Calculated properties

Crystal, Space group, Theory, Volume [Å³/atom]
orthorhombic HfZrO4, "Pmmn, orthorhombic", GGA-PBE, 11.4
HfZr3CN3, Amm2, GGA-PBE, 12.3
tetragonal NaLaO2, "I4_1/amd, tetragonal", GGA-PBE, 16.7
monoclinic CdSnO3, "C2/m, monoclinic", DFT-LDA, 13.3
ZrRuN2, R-3m, GGA-PBEsol, 10.4
tetragonal Al2MnCu, "P4/mmm, tetragonal", PET-OMat-S (machine-learned potential), 13.2
cubic Cs3Ba, "Fm-3m, cubic", GGA-PBEsol, 90.8
2H-SnS2, P-3m1, DFT-LDA, 21.7